crystal & system & theory & remark & result \\
\hline
the gas-phase reaction Co(CO)2(NO)(NMe3) → Co(CO)(NO)(NMe3) + CO & - & PBE0-D3(BJ) & this method missed its lab check; the functionals disagree widely & BDE at 298 K 129.1 kJ/mol; ΔS of reaction at T = 298 K and p = 1 bar 167 J/(mol K) \\
the gas-phase reaction W(CO)5(NCMe) → W(CO)5 + MeCN & NCMe: acetonitrile & r2SCAN-D4//PBE0-D3(BJ) & this method missed its lab check & BDE at 298 K 150.1 kJ/mol \\
gas-phase reaction Mg(dmamp)2 → Mg(dmamp) + dmamp & dmamp: 1-dimethylamino-2-methyl-2-propoxo & ωB97M-V//PBE0-D3(BJ) & not checked against measurements & BDE at 298 K 499.8 kJ/mol; ΔG$_r$ at 298 K and 1 bar 432 kJ/mol; ΔG$_r$ at 500 K and 1 bar 383 kJ/mol; ΔG$_r$ at 700 K and 1 bar 334 kJ/mol \\
the gas-phase reaction NbCl4 → NbCl3 + Cl & - & r2SCAN-D4//PBE0-D3(BJ) & not checked against measurements & BDE at 298 K 414.7 kJ/mol \\
gas-phase reaction SeMeCl → SeCl + Me & - & ωB97M-V//PBE0-D3(BJ) & - & BDE at 298 K 256.5 kJ/mol; ΔG$_r$ at 298 K and 1 bar 216 kJ/mol; ΔG$_r$ at 500 K and 1 bar 187 kJ/mol; ΔG$_r$ at 700 K and 1 bar 159 kJ/mol \\
gas-phase reaction InCl3(NH2Me) → InCl3 + MeNH2 & - & ωB97M-V//PBE0-D3(BJ) & this method missed its lab check & BDE at 298 K 135.8 kJ/mol; ΔG$_r$ at 298 K and 1 bar 92 kJ/mol; ΔG$_r$ at 500 K and 1 bar 60 kJ/mol; ΔG$_r$ at 700 K and 1 bar 28 kJ/mol \\
gas-phase reaction MoO2Cl2(thf) → MoO2Cl2 + THF & thf: tetrahydrofuran & ωB97M-V//PBE0-D3(BJ) & this method missed its lab check & BDE at 298 K 53.8 kJ/mol; ΔG$_r$ at 298 K and 1 bar 5 kJ/mol; ΔG$_r$ at 500 K and 1 bar -30 kJ/mol; ΔG$_r$ at 700 K and 1 bar -65 kJ/mol \\
gas-phase reaction Sc(iPrCp)3 → Sc(iPrCp)2 + iPrCp & - & ωB97M-V//PBE0-D3(BJ) & not checked against measurements & BDE at 298 K 301.0 kJ/mol; ΔG$_r$ at 298 K and 1 bar 228 kJ/mol; ΔG$_r$ at 500 K and 1 bar 178 kJ/mol; ΔG$_r$ at 700 K and 1 bar 129 kJ/mol \\